DFT results

When SrZnPoO (P6_3mc, #186) is calculated with r2SCAN with spin–orbit coupling, the valence-band spin splitting Δv is 0.00 meV, the conduction band spin-splitting energy is 34 meV and the CB spin-splitting coefficient α is 1.3 eV Å.
When LiNb3O8 (Cmcm) is calculated with r2SCAN meta-GGA, the pressure coefficient of the band gap dE_g/dP is 19.2 meV/GPa, the calculated slope of Eg versus the natural logarithm of volume is -2.01 eV, the calculated slope of the minimum direct gap vs. ln(V/V0) is -1.04 eV and the modulus of hydrostatic compression is 104 GPa.